DFT results

the gas-phase dissociative electron attachment e⁻ + SiMe(OH)3 → SiMe(OH)2 + OH⁻ was studied in r2SCAN-D4//ωB97X-D3(BJ) (remark: not checked against measurements), where its thermochemical threshold energy at 0 K equals 3.95 eV. Within r2SCAN-D4//ωB97X-D3(BJ), the gas-phase DEA reaction TaHF2 + e⁻ → TaF2 + H⁻ (remark: not checked against measurements; a ground state's spin is unsure) is found to have a thermochemical threshold energy at 0 K of 2.45 eV.